First-principles data

Fe6Co (R-3), (11-20) surface, 15.7 Å film by r2SCAN meta-GGA -> mean density of states in a window of roughly ±0.2 eV centred on EF 0.573 states/eV per atom, spin polarisation near the Fermi level -54.16 %, maximum spin magnetic moment on a single atom 2.984 Bohr magnetons
(110)-oriented Cu4PtRh surface (P4/mmm, no. 123), 7.7 Å film by WC -> mean density of states in a window of roughly ±0.2 eV centred on EF 0.948 states/eV per atom
(001)-oriented Ta2Ti2C3 surface (C2/m, no. 12), 15.5 Å film by rMS-RPBEl -> mean density of states in a window of roughly ±0.2 eV centred on EF 0.457 states/eV per atom
NbIr (P4/mmm), (101) surface, 6.9 Å film by HISS (remark: doubtful: the cells may differ in a second way, such as a distortion that only some of them made, so their differences needn't come from the stated change) -> mean density of states in a window of roughly ±0.2 eV centred on EF 0.552 states/eV per atom
(100)-oriented Nb4HfN5 surface (I4/m, no. 87), 14.1 Å film by HISS -> mean density of states in a window of roughly ±0.2 eV centred on EF 0.200 states/eV per atom
(110)-oriented CuPd2V surface (P4/mmm, no. 123), 5.8 Å film by DFT-LDA -> mean density of states in a window of roughly ±0.2 eV centred on EF 0.963 states/eV per atom
BaScAs (P4/nmm), (101) surface, 4.0 Å film by r2SCAN+SOC -> mean density of states in a window of roughly ±0.2 eV centred on EF 1.565 states/eV per atom
(110)-oriented Y2Mg3 surface (P4/mmm, no. 123), 10.5 Å film by DFT (PBEsol) -> mean density of states in a window of roughly ±0.2 eV centred on EF 1.048 states/eV per atom
Sc5CoGa4 (P4/mmm), (110) surface, 9.1 Å film by HSE06 hybrid DFT -> mean density of states in a window of roughly ±0.2 eV centred on EF 0.357 states/eV per atom, spin polarisation near the Fermi level 5.34 %, maximum spin magnetic moment on a single atom 1.785 Bohr magnetons
(100)-oriented Sc2SbSe surface (Pnma, no. 62), 16.9 Å film by HISS -> mean density of states in a window of roughly ±0.2 eV centred on EF 0.321 states/eV per atom
(010)-oriented Sn2Ta surface (Fddd, no. 70), 4.9 Å film by HSE06 hybrid DFT -> mean density of states in a window of roughly ±0.2 eV centred on EF 0.554 states/eV per atom
(100)-oriented AlIr2NbCa surface (I-4m2, no. 119), 8.3 Å film by DFT-LDA -> mean density of states in a window of roughly ±0.2 eV centred on EF 0.800 states/eV per atom
(110)-oriented NiV surface (P4/mmm, no. 123), 10.6 Å film by MS-B86bl -> mean density of states in a window of roughly ±0.2 eV centred on EF 1.137 states/eV per atom
RuLaNAs (P4/nmm, no. 129) by r2SCAN+SOC -> mean density of states in a window of roughly ±0.2 eV centred on EF 0.367 states/eV per atom
Zr5Ti4Ir4 (I4/m), (101) surface, 7.9 Å film by HSE06 hybrid DFT -> mean density of states in a window of roughly ±0.2 eV centred on EF 0.598 states/eV per atom
(110)-oriented Co2Fe surface (C2/m, no. 12), 13.6 Å film by DFT (PBEsol) -> mean density of states in a window of roughly ±0.2 eV centred on EF 1.021 states/eV per atom, spin polarisation near the Fermi level -65.26 %, maximum spin magnetic moment on a single atom 2.902 Bohr magnetons
PdNiSn (P21/m), (100) surface, 7.7 Å film by HSE06 hybrid DFT -> mean density of states in a window of roughly ±0.2 eV centred on EF 0.427 states/eV per atom
(001)-oriented Ir2Lu5 surface (C2/c, no. 15), 7.0 Å film by HISS -> mean density of states in a window of roughly ±0.2 eV centred on EF 0.648 states/eV per atom
AlY6Sb2 (P-62m, no. 189) by HSE06 hybrid DFT -> mean density of states in a window of roughly ±0.2 eV centred on EF 0.816 states/eV per atom
(001)-oriented Ta2TiGe6 surface (C222, no. 21), 13.5 Å film by DFT (PBEsol) -> mean density of states in a window of roughly ±0.2 eV centred on EF 0.695 states/eV per atom
MgZr3 (Pmmn) by r2SCAN+SOC -> mean density of states in a window of roughly ±0.2 eV centred on EF 0.906 states/eV per atom
(110)-oriented Ag3IrY4 surface (P4/mmm, no. 123), 9.9 Å film by vdW-DF-C09 -> mean density of states in a window of roughly ±0.2 eV centred on EF 0.777 states/eV per atom
Pt2HfSi2 (I4/mmm, no. 139) by r2SCAN meta-GGA -> mean density of states in a window of roughly ±0.2 eV centred on EF 0.532 states/eV per atom
RhPd5 (Cmmm) by HISS -> mean density of states in a window of roughly ±0.2 eV centred on EF 1.011 states/eV per atom
Zr3Ti2N5 (Immm), (010) surface, 4.4 Å film by SOGGA (remark: doubtful) -> mean density of states in a window of roughly ±0.2 eV centred on EF 0.464 states/eV per atom
(100)-oriented Zn2Pd8Pt surface (C2/m, no. 12), 20.1 Å film by DFT-LDA -> mean density of states in a window of roughly ±0.2 eV centred on EF 1.177 states/eV per atom
(101)-oriented Ga5AgMg4 surface (P4/mmm, no. 123), 8.9 Å film by r2SCAN meta-GGA -> mean density of states in a window of roughly ±0.2 eV centred on EF 0.380 states/eV per atom
ZrTiSiGe (Pm), (010) surface, 16.6 Å film by vdW-DF3-opt2 -> mean density of states in a window of roughly ±0.2 eV centred on EF 0.506 states/eV per atom
TmKS2 (R-3m, no. 166) by DFT (PBEsol) -> mean density of states in a window of roughly ±0.2 eV centred on EF 2.129 states/eV per atom, Fermi-surface average of vF 0.475 10⁵ m/s, spin polarisation near the Fermi level -95.41 %, maximum spin magnetic moment on a single atom 1.670 Bohr magnetons
(001)-oriented Al3NiY surface (Pnma, no. 62), 10.6 Å film by HSE06 hybrid DFT -> mean density of states in a window of roughly ±0.2 eV centred on EF 0.370 states/eV per atom
Au4YLa, slab model of the (101) surface, about 10 Å thick by r2SCAN meta-GGA (remark: doubtful) -> mean density of states in a window of roughly ±0.2 eV centred on EF 0.493 states/eV per atom
(11-20)-oriented Ir2Mg4GeSi surface (P-6m2, no. 187), 6.3 Å film by HSE06 hybrid DFT (remark: doubtful) -> mean density of states in a window of roughly ±0.2 eV centred on EF 0.398 states/eV per atom